Calculated properties

- a-SiO2 with 4.1 surface OH sites per nm², band of the antisymmetric deformation of CH3 bonded to C (mixed with the scissor of CH2 bonded to C and N; 3 modes per cell) at the reacting site after the step O-H* + (O)2Hf(NEtMe)2* → (O)3Hf(NEtMe)* + HNEtMe (earlier: Hf(NEtMe)4 binds at O-H and loses NEtMe as HNEtMe, then the grafted group loses NEtMe as HNEtMe to another O-H), in-plane cell area of 1.5 nm²: PBEsol (remark: such values missed their lab check in r2SCAN+rVV10; one small patch, and a learned potential made the glass; the product may have lower forms) harmonic wavenumber (intensity-weighted mean) 1416 cm-1